Simulation summary

* NbMnGe (No. 189): r²SCAN ΔEf -0.43 eV/atom
* Li2Mg3Pb2 (No. 72): r²SCAN ΔEf -0.26 eV/atom
* InRh2I7 (No. 43): r²SCAN+rVV10 ΔEf -0.32 eV/atom
* CsInSe2 (No. 122): r²SCANh ΔEf -1.13 eV/atom
* Sc2PtSn (No. 31): r²SCAN ΔEf -0.99 eV/atom
* NaBa2ScO2(O2)2 (C2): r²SCAN ΔEf -2.38 eV/atom
* ZnMnO3 (No. 148): r²SCAN+U ΔEf -1.82 eV/atom
* BaZnGa (No. 51): r²SCAN ΔEf -0.38 eV/atom
* KSbP2Se6 (No. 4): r²SCAN+rVV10 ΔEf -0.44 eV/atom
* V2F5 (C2/c): r²SCAN+rVV10 ΔEf -3.16 eV/atom
* CsAuBrCl2 (No. 140): r²SCAN+rVV10 ΔEf -1.23 eV/atom
* Tl6PtI4 (No. 229): r²SCAN+rVV10 ΔEf -0.42 eV/atom
* BaMnFe3O7 (No. 9): r²SCAN+U ΔEf -2.04 eV/atom
* Co3Fe3O8 (No. 8): r²SCAN ΔEf -1.47 eV/atom
* MgCuP (No. 216): r²SCAN ΔEf -0.45 eV/atom
* Li2Co(SO4)F2 (No. 2): r²SCAN ΔEf -2.10 eV/atom
* trirutile-type lithium hexafluorogermanate: HSE06 ΔEf -2.86 eV/atom
* Rb2TiBr6 (Fm-3m): PBE ΔEf -1.50 eV/atom; vs lab value: formation enthalpy -1517 kJ/mol
* W3MoO8 (No. 1), spin-unpolarized: r²SCAN ΔEf -2.06 eV/atom
* CsFeSiO4 (F-43m): r²SCAN ΔEf -2.36 eV/atom
* Ta8CoTe (No. 129): r²SCAN+rVV10 ΔEf 0.04 eV/atom
* CrTiF6 (No. 123): r²SCAN+U ΔEf -3.33 eV/atom
* potassium chlorate(VII) (KClO4) (No. 121): PBE ΔEf -0.63 eV/atom; vs lab value: KClO4 (Pnma): formation enthalpy -432.8 kJ/mol (298.15 K)
* OsBi4Br2 (No. 12): r²SCAN+rVV10 ΔEf -0.22 eV/atom
* BeH3BO4 (No. 1): r²SCAN+rVV10 ΔEf -1.86 eV/atom
* SrCa2MnN3 (No. 11): r²SCAN ΔEf -0.96 eV/atom
* SrLuCuSe3 (No. 63): r²SCAN ΔEf -1.75 eV/atom
* LuMoO4(IO3) (P3): r²SCAN+D4 ΔEf -1.95 eV/atom
* sodium tetrafluoroaluminate (NaAlF4) (No. 127): r²SCAN ΔEf -3.52 eV/atom
* La2ThSnTe3 (Cc): r²SCAN+rVV10 ΔEf -1.49 eV/atom
* Rb2RhH5 (No. 42): r²SCAN ΔEf -0.24 eV/atom
* GdTa2B6 (No. 191): PBE ΔEf -0.70 eV/atom